Formula; Symmetry; System; Theory; Remark; Result
orthorhombic OsRh3B8; #38; -2.4% biaxial strain in the (001) plane; DFT (r2SCAN); -; DOS near EF (about ±0.4 eV) 0.400 states/eV per atom
LiCuTi4S8; F-43m; -1% uniaxial strain along [111]; DFT-PBEsol; doubtful; DOS near EF (about ±0.4 eV) 0.486 states/eV per atom
NaVPO5; C2/c; no spin; LDA+U; -; DOS near EF (about ±0.4 eV) 0.292 states/eV per atom
monoclinic WSiC2; #8; +1% uniaxial strain along [100]; DFT-PBE; doubtful: the average over energy may be far from the value at the Fermi level itself, and can even change the other way; DOS near EF (about ±0.4 eV) 0.339 states/eV per atom
orthorhombic OsFe3B8; #38; -; rev-vdW-DF2; -; DOS near EF (about ±0.4 eV) 0.337 states/eV per atom
tetragonal Pb3Ru2O7; #139; -; DFT-PBEsol; -; "DOS near EF (about ±0.4 eV) 0.546 states/eV per atom; spin polarization ratio near the Fermi energy 1.32 %"
hexagonal Hf6AlSiC4; #187; -; DFT-PBE; -; DOS near EF (about ±0.4 eV) 0.264 states/eV per atom
mu-Nb7Co6; -; -; DFT (LDA); -; DOS near EF (about ±0.4 eV) 1.119 states/eV per atom